Simulation summary

crystal  symmetry  method  net moment [μB/atom]
NaCa2N  P-3m1  LDA  0.0